First-principles data

With RPBE on r2SCAN geometries, we obtain for Ca diffusion by exchange with a vacancy in Al₃Ni₂ (P-3m1) (on Al's site, paired with a vacancy of Al, rich limits set by the pure elements or spontaneous vacancies, ignoring other compounds) (remark: the same calculation in r2SCAN missed its lab check; diffusion in real samples may be far faster) an activation energy of diffusion with equilibrium vacancies (Ni-rich) of 2.29 eV and an activation energy of diffusion with equilibrium vacancies (Al-rich) of 3.28 eV. With RPBE on r2SCAN geometries, we obtain for La diffusion by exchange with a vacancy in TiSi (Pnma) (on Si's site, paired with a vacancy of Si, axes b < c < a, rich limits set by the pure elements or spontaneous vacancies, ignoring other compounds) (remark: the same calculation in r2SCAN missed its lab check; diffusion in real samples may be far faster) an activation energy of diffusion with equilibrium vacancies (Ti-rich) of 1.83 eV and an activation energy of diffusion with equilibrium vacancies (Si-rich) of 3.31 eV. Calculations on Au diffusion by exchange with a vacancy in Ta₂C (P-3m1) (on Ta's site, paired with a vacancy of Ta, rich limits set by the pure elements or spontaneous vacancies, ignoring other compounds) with r2SCAN (remark: this method missed its lab check; diffusion in real samples may be far faster) yield an activation energy of diffusion with equilibrium vacancies (Ta-rich) of 7.78 eV and an activation energy of diffusion with equilibrium vacancies (C-rich) of 6.68 eV. With PBEsol on r2SCAN geometries, we obtain for Ag diffusion by exchange with a vacancy in AlRh (Pm-3m) (on Rh's site, paired with a vacancy of Rh, rich limits set by the pure elements or spontaneous vacancies, ignoring other compounds) (remark: the same calculation in r2SCAN missed its lab check; an upper bound; diffusion in real samples may be far faster) an activation energy of diffusion with equilibrium vacancies (Rh-rich) of 5.23 eV and an activation energy of diffusion with equilibrium vacancies (Al-rich) of 3.29 eV. Calculations on Cr diffusion by exchange with a vacancy in IrO₂ (P4₂/mnm) (on Ir's site, paired with a vacancy of Ir, rich limits set by the pure elements or spontaneous vacancies, ignoring other compounds) with optB86b-vdW on r2SCAN geometries (remark: the same calculation in r2SCAN missed its lab check; diffusion in real samples may be far faster) yield an activation energy of diffusion with equilibrium vacancies (Ir-rich) of 7.30 eV and an activation energy of diffusion with equilibrium vacancies (O-rich) of 4.46 eV. With optB86b-vdW on r2SCAN geometries, we obtain for In diffusion by exchange with a vacancy in NiSi₂ (Fm-3m) (on Si's site, paired with a vacancy of Si, rich limits set by the pure elements or spontaneous vacancies, ignoring other compounds) (remark: the same calculation in r2SCAN missed its lab check; an upper bound; diffusion in real samples may be far faster) an activation energy of diffusion with equilibrium vacancies (Ni-rich) of 1.10 eV and an activation energy of diffusion with equilibrium vacancies (Si-rich) of 1.59 eV. With PBEsol on r2SCAN geometries, we obtain for Li migration by the vacancy mechanism in TiB2 (P6/mmm) (on Ti's site, paired with a vacancy of Ti, rich limits set by the pure elements or spontaneous vacancies, ignoring other compounds) (remark: the same calculation in r2SCAN missed its lab check; may not be converged with the cell's size; diffusion in real samples may be far faster) an activation energy of diffusion with equilibrium vacancies (Ti-rich) of 11.12 eV and an activation energy of diffusion with equilibrium vacancies (B-rich) of 7.73 eV. Calculations on Zn migration by the vacancy mechanism in Mo3Si (Pm-3n) (on Mo's site, paired with a vacancy of Mo, rich limits set by the pure elements or spontaneous vacancies, ignoring other compounds) with RPBE on r2SCAN geometries (remark: the same calculation in r2SCAN missed its lab check; an upper bound; diffusion in real samples may be far faster) yield an activation energy of diffusion with equilibrium vacancies (Mo-rich) of 3.73 eV and an activation energy of diffusion with equilibrium vacancies (Si-rich) of 3.32 eV. With r2SCAN, we obtain for Ni diffusion by exchange with a vacancy in AlV₂C (P6₃/mmc) (on Al's site, paired with a vacancy of Al) (remark: this method missed its lab check; diffusion in real samples may be far faster) an activation energy of diffusion with equilibrium vacancies (against bulk Al) of 3.98 eV. Calculations on Sb diffusion by exchange with a vacancy in AlSc (Pm-3m) (on Sc's site, paired with a vacancy of Sc, rich limits set by the pure elements or spontaneous vacancies, ignoring other compounds) with PBEsol on r2SCAN geometries (remark: the same calculation in r2SCAN missed its lab check; the whole cell distorts, so it may depend on the cell's size; may not be converged with the cell's size; an upper bound; diffusion in real samples may be far faster) yield an activation energy of diffusion with equilibrium vacancies (Sc-rich) of 1.92 eV and an activation energy of diffusion with equilibrium vacancies (Al-rich) of 0.99 eV. With r2SCAN, we obtain for W diffusion by exchange with a vacancy in RuSi (Pm-3m) (on Si's site, paired with a vacancy of Si, rich limits set by the pure elements or spontaneous vacancies, ignoring other compounds) (remark: this method missed its lab check; may not be converged with the cell's size; an upper bound; diffusion in real samples may be far faster) an activation energy of diffusion with equilibrium vacancies (Ru-rich) of 3.42 eV and an activation energy of diffusion with equilibrium vacancies (Si-rich) of 3.69 eV. Calculations on Pd diffusion by exchange with a vacancy in MoN (Pnma) (on Mo's site, paired with a vacancy of Mo, axes b < c < a, rich limits set by the pure elements or spontaneous vacancies, ignoring other compounds) with optB86b-vdW on r2SCAN geometries (remark: the same calculation in r2SCAN missed its lab check; the perfect host can distort, which makes this less sure; a structure wasn't relaxed in its final electronic state; diffusion in real samples may be far faster) yield an activation energy of diffusion with equilibrium vacancies (Mo-rich) of 3.62 eV and an activation energy of diffusion with equilibrium vacancies (N-rich) of 2.54 eV. With RPBE on r2SCAN geometries, we obtain for Sc migration by the vacancy mechanism in TaSi2 (P6222) (on Ta's site, paired with a vacancy of Ta, rich limits set by the pure elements or spontaneous vacancies, ignoring other compounds) (remark: the same calculation in r2SCAN missed its lab check; an upper bound; diffusion in real samples may be far faster) an activation energy of diffusion with equilibrium vacancies (Ta-rich) of 8.30 eV and an activation energy of diffusion with equilibrium vacancies (Si-rich) of 6.96 eV. Calculations on Pd diffusion by exchange with a vacancy in TaN (P-6m2) (on N's site, paired with a vacancy of N, rich limits set by the pure elements or spontaneous vacancies, ignoring other compounds) with RPBE on r2SCAN geometries (remark: the same calculation in r2SCAN missed its lab check; diffusion in real samples may be far faster) yield an activation energy of diffusion with equilibrium vacancies (Ta-rich) of 4.96 eV and an activation energy of diffusion with equilibrium vacancies (N-rich) of 6.85 eV. Calculations on Re diffusion by exchange with a vacancy in AlTi₂N (P6₃/mmc) (on Al's site, paired with a vacancy of Al) with RPBE on r2SCAN geometries (remark: the same calculation in r2SCAN missed its lab check; diffusion in real samples may be far faster) yield an activation energy of diffusion with equilibrium vacancies (against bulk Al) of 3.96 eV. Calculations on Pt diffusion by exchange with a vacancy in ZrC (Fm-3m) (on C's site, paired with a vacancy of C, rich limits set by the pure elements or spontaneous vacancies, ignoring other compounds) with PBEsol on r2SCAN geometries (remark: the same calculation in r2SCAN missed its lab check; diffusion in real samples may be far faster) yield an activation energy of diffusion with equilibrium vacancies (Zr-rich) of 3.07 eV and an activation energy of diffusion with equilibrium vacancies (C-rich) of 4.04 eV. With r2SCAN, we obtain for Au diffusion by exchange with a vacancy in TiRu (Pm-3m) (on Ti's site, paired with a vacancy of Ti, rich limits set by the pure elements or spontaneous vacancies, ignoring other compounds) (remark: this method missed its lab check; may not be converged with the cell's size; an upper bound; diffusion in real samples may be far faster) an activation energy of diffusion with equilibrium vacancies (Ru-rich) of 4.97 eV and an activation energy of diffusion with equilibrium vacancies (Ti-rich) of 6.67 eV. With r2SCAN, we obtain for Y migration by the vacancy mechanism in Ta2N (P-31m) (on Ta's site, paired with a vacancy of Ta, rich limits set by the pure elements or spontaneous vacancies, ignoring other compounds) (remark: this method missed its lab check; diffusion in real samples may be far faster) an activation energy of diffusion with equilibrium vacancies (Ta-rich) of 6.15 eV and an activation energy of diffusion with equilibrium vacancies (N-rich) of 4.61 eV. Calculations on Y diffusion by exchange with a vacancy in W₂C (P-31m) (on W's site, paired with a vacancy of W, rich limits set by the pure elements or spontaneous vacancies, ignoring other compounds) with r2SCAN (remark: this method missed its lab check; diffusion in real samples may be far faster) yield an activation energy of diffusion with equilibrium vacancies (W-rich) of 4.26 eV and an activation energy of diffusion with equilibrium vacancies (C-rich) of 4.22 eV. With r2SCAN, we obtain for Fe diffusion by exchange with a vacancy in ZrSi₂ (Cmcm) (on Zr's site, paired with a vacancy of Zr, axes c < a < b, rich limits set by the pure elements or spontaneous vacancies, ignoring other compounds) (remark: this method missed its lab check; may not be converged with the cell's size; diffusion in real samples may be far faster) an activation energy of diffusion with equilibrium vacancies (Zr-rich) of 6.20 eV and an activation energy of diffusion with equilibrium vacancies (Si-rich) of 4.62 eV. Calculations on Os diffusion by exchange with a vacancy in MoP (P-6m2) (on Mo's site, paired with a vacancy of Mo, rich limits set by the pure elements or spontaneous vacancies, ignoring other compounds) with RPBE on r2SCAN geometries (remark: the same calculation in r2SCAN missed its lab check; a structure wasn't relaxed in its final electronic state; diffusion in real samples may be far faster) yield an activation energy of diffusion with equilibrium vacancies (Mo-rich) of 5.66 eV and an activation energy of diffusion with equilibrium vacancies (P-rich) of 4.41 eV. With r2SCAN, we obtain for Cr migration by the vacancy mechanism in Ni2Si (Pnma) (on Ni's site, paired with a vacancy of Ni, axes b < a < c, rich limits set by the pure elements or spontaneous vacancies, ignoring other compounds) (remark: this method missed its lab check; diffusion in real samples may be far faster) an activation energy of diffusion with equilibrium vacancies (Ni-rich) of 2.62 eV and an activation energy of diffusion with equilibrium vacancies (Si-rich) of 1.83 eV. Calculations on Sb diffusion by exchange with a vacancy in AlOs (Pm-3m) (on Os's site, paired with a vacancy of Os, rich limits set by the pure elements or spontaneous vacancies, ignoring other compounds) with r2SCAN (remark: this method missed its lab check; an upper bound; diffusion in real samples may be far faster) yield an activation energy of diffusion with equilibrium vacancies (Os-rich) of 4.30 eV and an activation energy of diffusion with equilibrium vacancies (Al-rich) of 3.42 eV. Calculations on Rh diffusion by exchange with a vacancy in HfB₂ (P6/mmm) (on Hf's site, paired with a vacancy of Hf, rich limits set by the pure elements or spontaneous vacancies, ignoring other compounds) with r2SCAN (remark: this method missed its lab check; may not be converged with the cell's size; diffusion in real samples may be far faster) yield an activation energy of diffusion with equilibrium vacancies (Hf-rich) of 9.11 eV and an activation energy of diffusion with equilibrium vacancies (B-rich) of 5.90 eV.